crystal  symmetry  case  theory  remark  formation energy E_f [eV]
Zr2PtNi3Si4  P-4m2, no. 115  neutral silicon antisite on the platinum site (SiPt), 40-atom cell, from the pure elements  HSE06  doubtful: it includes the strain energy of another functional's geometry  1.9
La5YSb6  C2/m, no. 12  neutral copper interstitial (Cu_i), 36-atom cell, from the pure elements  vdW-DF3-opt2  doubtful: it includes the strain energy of another functional's geometry  0.0
Ta4Cr3  P6/mmm, no. 191  neutral chromium vacancy (VCr), 28-atom cell, Cr-rich  MS0  doubtful: it includes the strain energy of another functional's geometry  3.5
Ge2Si  P2_1, no. 4  neutral silicon vacancy (VSi) (site 1 of 2), 24-atom cell, Si-rich  HSE06  doubtful: it includes the strain energy of another functional's geometry  2.6
Pt4Pd5Ge4  P-1  neutral Pt vacancy, 26-atom cell, from the pure elements  r²SCAN  -  0.7
ZrPd14Bi  P4/mmm, no. 123  neutral nitrogen interstitial (N_i), 32-atom cell, from the pure elements  PBEsol  -  1.7
Sr2Mg4SnGe3  P-4m2, no. 115  neutral magnesium vacancy (VMg) (site 3 of 3), 30-atom cell, from the pure elements  r2SCAN+SOC  -  0.6
La2Cu3AuAs4  P-4m2  neutral La vacancy, 40-atom cell, from the pure elements  PBEsol  -  3.6
ordered GaTe0.5Se0.5  P-6m2, no. 187  neutral gallium vacancy (VGa) (next to 1 Ga and 3 Se), 32-atom cell, from the pure elements  rev-vdW-DF2  -  2.4
BaFe2Al9  P6/mmm, no. 191  neutral iron vacancy (VFe), 24-atom cell, from the pure elements  LDA  doubtful: it includes the strain energy of another functional's geometry  1.8
Cd3Hg3SeTe5  Pmm2, no. 25  neutral cadmium vacancy (VCd) (site 1 of 3), 24-atom cell, from the pure elements  r²SCAN  -  2.9
Ga4BAs3Sb2  R3m, no. 160  neutral arsenic vacancy (VAs) (site 1 of 3), 40-atom cell, from the pure elements  HSE06  doubtful: it includes the strain energy of another functional's geometry  3.0
PtCuPS2  Cmc2_1, no. 36  neutral copper antisite on the platinum site (CuPt), 30-atom cell, from the pure elements  HSE06  doubtful: it includes the strain energy of another functional's geometry  3.2
Cd6Se5Te  Pmm2, no. 25  neutral tellurium antisite on the selenium site (TeSe) (site 2 of 3), 24-atom cell, from the pure elements  SevenNet-0+D3(BJ) (machine-learned potential)  -  0.5
Ag3Cu2  R-3m, no. 166  neutral silver vacancy (VAg) (next to 9 Ag and 3 Cu), 35-atom cell, Ag-rich  r2SCAN+rVV10  -  0.9
CuZn2P2O8  P-1, no. 2  neutral oxygen vacancy (VO) (site 3 of 4), 26-atom cell, from the pure elements  HSE06  -  4.9
LaRuGe  P4/nmm  neutral Ru vacancy, 24-atom cell, from the pure elements  rev-vdW-DF2  doubtful: it includes the strain energy of another functional's geometry  1.1
Ti2TaNbC3  R3m  neutral Ta vacancy, 28-atom cell, from the pure elements  PET-MAD-S 1.6 (machine-learned potential)  -  6.5
In2Al5Sb7  I-4m2  neutral Sb-on-In antisite, 28-atom cell, from the pure elements  r²SCAN  -  1.9
Ir3Rh2  I4/mmm  neutral Ir vacancy (next to 8 Ir and 4 Rh), 25-atom cell, Rh-rich  HSE06  doubtful: it includes the strain energy of another functional's geometry  1.9
La5Pd2Ga  Fmmm, no. 69  neutral lanthanum vacancy (VLa) (14-fold site), 32-atom cell, from the pure elements  PBEsol  -  1.1
Ag12In3Sn  Fmmm, no. 69  neutral silver antisite on the indium site (AgIn) (site 1 of 2), 32-atom cell, from the pure elements  PBEsol  -  0.2
Hf6NiTe2  P31m, no. 157  neutral nickel antisite on the hafnium site (NiHf) (14-fold site), 27-atom cell, from the pure elements  HSE06  doubtful: it includes the strain energy of another functional's geometry  1.0
Pt5Ni6  P1, no. 1  neutral nickel vacancy (VNi) (site 5 of 6), 33-atom cell, Ni-rich  PET-OMat-S (machine-learned potential)  -  1.2
YHfNi2Al4  Amm2, no. 38  neutral yttrium vacancy (VY), 32-atom cell, from the pure elements  GAM  doubtful: it includes the strain energy of another functional's geometry  5.1
In3Al2N3As2  Cm, no. 8  neutral aluminum vacancy (VAl) (3-fold site), 30-atom cell, from the pure elements  PBEsol  -  4.4
AuCu14Zn  Amm2, no. 38  neutral copper vacancy (VCu) (site 1 of 7), 48-atom cell, from the pure elements  LDA  doubtful: it includes the strain energy of another functional's geometry  1.8
TaMoS2Te2  Pm, no. 6  neutral hydrogen interstitial (H_i), 24-atom cell, from the pure elements  r2SCAN+rVV10  -  -0.3
Cd2Hg2SSe3  P3m1  neutral Se vacancy (site 2 of 3), 32-atom cell, from the pure elements  HSE06  doubtful: it includes the strain energy of another functional's geometry  2.2
AuCu3Sn2Bi2  P3m1  neutral Bi interstitial, 32-atom cell, from the pure elements  r2SCAN+rVV10  doubtful: it includes the strain energy of another functional's geometry  2.3
HfTi4MoN6  C2/m  neutral O interstitial, 36-atom cell, from the pure elements  PBEsol  -  1.1
Zr3In  I4/mmm, no. 139  neutral indium antisite on the zirconium site (InZr) (site 1 of 2), 36-atom cell, Zr-rich  PET-OMAD-S (machine-learned potential)  -  0.9